Calculated properties

[HSEsol] LaSbS3 (R3c): computed smallest direct gap = 3.18 eV, computed band gap including spin-orbit coupling = 3.13 eV, mass density = 3.71 g/cm3, formation energy with respect to competing phases = 53 meV atom⁻¹
[DFT-PBEsol] NaCuIn2S4 (No. 121): net magnetization = 0.0 Bohr magnetons per atom
[DFT-r2SCAN] Mg3Co8InB8 (No. 2): volume = 10 Å^3/atom
[DFT-r2SCAN] Ni2GeTe (No. 160): bulk modulus = 74 GPa
[r²SCAN+rVV10] FeSe2 (P21/c): bulk modulus = 129 GPa [measured: FeSe2 (marcasite, Pnnm): bulk modulus = 114.1 GPa (single crystal, 298 K, third-order Birch-Murnaghan fit, K0' fixed at 4.6, single-crystal X-ray diffraction)]
[DFT-r2SCAN] Zn7Ga2(2-1-11) (No. 162): surface energy per unit area = 0.5 J m-2
[HSE06, as a correction to r²SCAN+rVV10] Be6HgH12(21-31) (No. 148), against: Si: E_vac − E_VBM (HSE06) = 6.46 eV, electron affinity χ calculated with HSE06 = 1.98 eV
[r²SCAN+rVV10] Rh2Ge3Te3 (No. 1): shear modulus μ = 60 GPa, modulus of elasticity in tension = 151 GPa
[DFT-HSE06] CsSmS2 (No. 194) (remark: 4f levels left out): computed Eg = 3.1 eV
[DFT-HSE06] Cu3MnS4 (P-43m): computed Eg = 0.8 eV
[DFT-r2SCAN] HfNbO4 (No. 14): volume = 12 Å^3/atom
[DFT-r2SCAN] Cu3Sn (Cmcm): formation energy per atom = 0.0 eV atom⁻¹ [measured: Cu3Sn (ε): formation enthalpy = -33 kJ/mol, or -0.085 eV/atom (298 K)]
[r²SCAN+rVV10] TeS2 (No. 147): mass density = 4.16 g/cm3, formation energy with respect to competing phases = 54 meV atom⁻¹, E_coh = 2.81 eV atom⁻¹
[DFT-r2SCAN] Ni3SiBi2 (P63/mmc): shear modulus μ = 26 GPa, modulus of elasticity in tension = 68 GPa
[DFT-r2SCAN] CsAg2PSe3S (No. 40): formation energy per atom = -0.5 eV atom⁻¹
[r²SCAN+rVV10] YTiSb (No. 129): mass density = 6.17 g/cm3, formation energy with respect to competing phases = 37 meV atom⁻¹, E_coh = 4.92 eV atom⁻¹, total DOS at the Fermi energy = 0.61 per eV per atom
[r²SCAN+rVV10] Bi3Se2S2 (No. 12): bulk modulus = 38 GPa
[DFT-r2SCAN] Sr3As2O6 (R-3c): formation energy per atom = -2.5 eV atom⁻¹
[r²SCAN+rVV10] Ti2PTe2 (No. 165): mass density = 5.58 g/cm3, formation energy with respect to competing phases = 8 meV atom⁻¹, E_coh = 4.71 eV atom⁻¹, total DOS at the Fermi energy = 0.39 per eV per atom
[DFT-r2SCAN] Sc3Hf2Sn3 (Pnma): net magnetization = 0.0 Bohr magnetons per atom
[r²SCANh] calcite-type AlBO3 (No. 167): computed smallest direct gap = 7.97 eV, mass density = 3.63 g/cm3, formation energy with respect to competing phases = 2 meV atom⁻¹
[DFT-r2SCAN] LiCuAl2 (No. 225): net magnetization = 0.0 Bohr magnetons per atom
[DFT-r2SCAN] FeMoN2 (No. 186): computed Eg = 0.0 eV
[r²SCAN+rVV10] Bi2Pt2RhTe4 (No. 164): formation energy per atom = -0.3 eV atom⁻¹